First-principles data

Bi1 Se3 (space group P4/mmm), on the lattice of AuSe3 / PBE+D4 / mean density of states in a window of roughly ±0.2 eV centred on E<sub>F</sub> 0.483 states/eV per atom / C11 268.3 GPa / C12 69.50 GPa / C13 74.63 GPa / C33 220.6 GPa / C44 -2.89 GPa
Fe2Co3Ga (space group P4/mmm), +1.5% biaxial strain in the (100) plane / DFT (PBEsol) / mean density of states in a window of roughly ±0.2 eV centred on E<sub>F</sub> 0.518 states/eV per atom / spin polarization near the Fermi level -30.83 % / largest single-site spin moment (m<sub>max</sub>) 2.737 μ_B / half-trace of the in-plane stress tensor (compression negative) 3.585 GPa
Pb2Ti2P3F3 (space group Pmmm), -4.5% biaxial strain in the (001) plane / DFT (PBEsol) / mean density of states in a window of roughly ±0.2 eV centred on E<sub>F</sub> 0.329 states/eV per atom / strain energy 44.47 meV/atom / half-trace of the in-plane stress tensor (compression negative) -9.391 GPa
Ta2W3CN4 (space group P-6m2), +2% biaxial strain in the (11-20) plane, other dimensions held / DFT (PBEsol) / mean density of states in a window of roughly ±0.2 eV centred on E<sub>F</sub> 0.398 states/eV per atom / strain energy 22.57 meV/atom / half-trace of the in-plane stress tensor (compression negative) 16.82 GPa
Nb4GeC3 (space group P-43m) / DFT-LDA / mean density of states in a window of roughly ±0.2 eV centred on E<sub>F</sub> 0.473 states/eV per atom / C11 231.7 GPa / C12 147.3 GPa / C44 -12.66 GPa
HfTaC2 (space group R-3m) / MS2 / mean density of states in a window of roughly ±0.2 eV centred on E<sub>F</sub> 0.274 states/eV per atom / ⟨v<sub>F</sub>⟩ 7.620 10⁵ m/s
manganese phosphorus triselenide, free-standing 2D crystal / optB86b-vdW (remark: not the ground state) / mean density of states in a window of roughly ±0.2 eV centred on E<sub>F</sub> 0.420 states/eV per atom / spin polarization near the Fermi level 57.22 % / largest single-site spin moment (m<sub>max</sub>) 3.984 μ_B
Au2In (space group Amm2) / optB88-vdW / mean density of states in a window of roughly ±0.2 eV centred on E<sub>F</sub> 0.266 states/eV per atom
double perovskite Sr<sub>2</sub>FeCoO<sub>6</sub> (space group Fm-3m) / PBE+U / mean density of states in a window of roughly ±0.2 eV centred on E<sub>F</sub> 0.505 states/eV per atom / spin polarization near the Fermi level -59.90 % / largest single-site spin moment (m<sub>max</sub>) 3.619 μ_B
MnPTe3, sheet, -3% biaxial strain in its plane / DFT-LDA / mean density of states in a window of roughly ±0.2 eV centred on E<sub>F</sub> 0.824 states/eV per atom / spin polarization near the Fermi level -55.05 % / largest single-site spin moment (m<sub>max</sub>) 1.597 μ_B / average in-plane stress σ<sub>2D</sub> (+ tensile, − compressive) -2.762 N/m
D03 triiron aluminide / PW91 / mean density of states in a window of roughly ±0.2 eV centred on E<sub>F</sub> 0.896 states/eV per atom / ⟨v<sub>F</sub>⟩ 2.434 10⁵ m/s / spin polarization near the Fermi level -45.38 % / largest single-site spin moment (m<sub>max</sub>) 2.335 μ_B; vs measured: ordered moment = 1.46 μB (D03, for Fe, Fe1 site)
Al5 Rh1 (space group Amm2), +1.5% uniaxial strain along [010] / DFT (PBEsol) / mean density of states in a window of roughly ±0.2 eV centred on E<sub>F</sub> 0.389 states/eV per atom / strain energy 1.397 meV/atom / uniaxial normal stress (compression negative) 2.099 GPa